crystal  space group  case  method  result
ordered Sc₀.₁₂₅Al₀.₈₇₅N  Cm, #8  P substituting for Al, alloy with ordered site occupancy, 2a crystallographic site with 4 adjacent nitrogen atoms, 1.91 Å away on average  HSE06  P–N nearest-neighbour bond length for charge -2 1.75 angstrom; P off-site displacement, q = -2 0.75 angstrom; P–N nearest-neighbour bond length for charge -4 1.88 angstrom; P off-site displacement, q = -4 0.87 angstrom
ordered In₀.₁₂₅Al₀.₈₇₅N  Cm, #8  P substituting for Al, alloy with ordered site occupancy, 2a crystallographic site with 4 adjacent nitrogen atoms, 1.91 Å away on average  r²SCAN  P–N nearest-neighbour bond length for charge 0 1.78 angstrom; P off-site displacement, q = 0 0.16 angstrom